Calculated properties

BaMoF6 [P-1] was studied in r2SCAN+U, where its √⟨u_a²⟩ of Ba at 298 K equals 0.097 Å, its RMS atomic displacement (Ba, b axis, 298 K) equals 0.104 Å, its rms displacement of Ba along c at 298 K equals 0.104 Å, its √⟨u_a²⟩ of Mo at 298 K equals 0.087 Å, its RMS atomic displacement (Mo, b axis, 298 K) equals 0.090 Å and its rms displacement of Mo along c at 298 K equals 0.091 Å. Ba3GeO5 [P4/ncc] was studied in r²SCAN, where its rms displacement of Ba along c at 298 K equals 0.096 Å, its 298 K rms displacement ⟨u_⊥c²⟩^(1/2) of barium atoms equals 0.094 Å, its rms displacement of Ge along c at 298 K equals 0.067 Å, its 298 K rms displacement ⟨u_⊥c²⟩^(1/2) of germanium atoms equals 0.081 Å, its rms displacement of O along c at 298 K equals 0.115 Å and its 298 K rms displacement ⟨u_⊥c²⟩^(1/2) of oxygen atoms equals 0.123 Å. morinite (NaCa2Al2(PO4)2(OH)F4·2H2O) was studied in r²SCAN, where its √⟨u_a²⟩ of Al at 298 K equals 0.078 Å, its RMS atomic displacement (Al, b axis, 298 K) equals 0.065 Å, its rms displacement of Al along c at 298 K equals 0.070 Å, its √⟨u_a²⟩ of H at 298 K equals 0.147 Å, its RMS atomic displacement (H, b axis, 298 K) equals 0.136 Å and its rms displacement of H along c at 298 K equals 0.140 Å. Within r2SCAN+U, MgMnInO4 [P4122] is found to have an rms displacement of Mg along c at 298 K of 0.076 Å, a 298 K rms displacement ⟨u_⊥c²⟩^(1/2) of magnesium atoms of 0.074 Å, an rms displacement of Mn along c at 298 K of 0.069 Å, a 298 K rms displacement ⟨u_⊥c²⟩^(1/2) of manganese atoms of 0.061 Å, an rms displacement of In along c at 298 K of 0.073 Å and a 298 K rms displacement ⟨u_⊥c²⟩^(1/2) of indium atoms of 0.066 Å. Within r2SCAN+rVV10, NiPS3 [C2/m] is found to have a √⟨u_a²⟩ of Ni at 298 K of 0.084 Å, an RMS atomic displacement (Ni, b axis, 298 K) of 0.086 Å, an rms displacement of Ni along c at 298 K of 0.113 Å, a √⟨u_a²⟩ of P at 298 K of 0.074 Å, an RMS atomic displacement (P, b axis, 298 K) of 0.074 Å and an rms displacement of P along c at 298 K of 0.098 Å. Tb2OSeF2 [P63/m] was studied in r²SCAN, where its rms displacement of Tb along c at 298 K equals 0.064 Å, its 298 K rms displacement ⟨u_⊥c²⟩^(1/2) of terbium atoms equals 0.069 Å, its rms displacement of O along c at 298 K equals 0.073 Å, its 298 K rms displacement ⟨u_⊥c²⟩^(1/2) of oxygen atoms equals 0.074 Å, its rms displacement of Se along c at 298 K equals 0.076 Å and its 298 K rms displacement ⟨u_⊥c²⟩^(1/2) of selenium atoms equals 0.077 Å. La2GeO4(CO3) [P-1] was studied in r²SCAN, where its √⟨u_a²⟩ of C at 298 K equals 0.084 Å, its RMS atomic displacement (C, b axis, 298 K) equals 0.078 Å, its rms displacement of C along c at 298 K equals 0.085 Å, its √⟨u_a²⟩ of O at 298 K equals 0.098 Å, its RMS atomic displacement (O, b axis, 298 K) equals 0.099 Å and its rms displacement of O along c at 298 K equals 0.104 Å. Within r²SCAN, PtS (platinum sulfide) [P42/mmc] is found to have an rms displacement of Pt along c at 298 K of 0.063 Å, a 298 K rms displacement ⟨u_⊥c²⟩^(1/2) of platinum atoms of 0.080 Å, an rms displacement of S along c at 298 K of 0.064 Å and a 298 K rms displacement ⟨u_⊥c²⟩^(1/2) of sulfur atoms of 0.078 Å. Within r²SCAN, Gd2GeO5 [P21/c] is found to have a √⟨u_a²⟩ of Gd at 298 K of 0.071 Å, an RMS atomic displacement (Gd, b axis, 298 K) of 0.068 Å, an rms displacement of Gd along c at 298 K of 0.069 Å, a √⟨u_a²⟩ of Ge at 298 K of 0.066 Å, an RMS atomic displacement (Ge, b axis, 298 K) of 0.062 Å and an rms displacement of Ge along c at 298 K of 0.069 Å. La3AlVS7 (lanthanum aluminum vanadium sulfide) [P63] was studied in r²SCAN, where its rms displacement of S along c at 298 K equals 0.094 Å and its 298 K rms displacement ⟨u_⊥c²⟩^(1/2) of sulfur atoms equals 0.092 Å. Na2Pd3O4 [Immm] was studied in r²SCAN, where its √⟨u_a²⟩ of O at 298 K equals 0.074 Å, its RMS atomic displacement (O, b axis, 298 K) equals 0.073 Å and its rms displacement of O along c at 298 K equals 0.100 Å. Within r²SCAN, Hf7TiO16 [P-1] is found to have a √⟨u_a²⟩ of O at 298 K of 0.068 Å, an RMS atomic displacement (O, b axis, 298 K) of 0.069 Å and an rms displacement of O along c at 298 K of 0.075 Å.